compound & space group & theory & volume-normalised absorption cross-section of a small spherical particle in water over 400–700 nm [μm²/μm³] & volume-normalised absorption cross-section of a small spherical particle in water over 700–1350 nm [μm²/μm³] \\
\hline
SrIrZn3 & P4/nmm, no. 129 & r²SCAN & 20 & 5.9 \\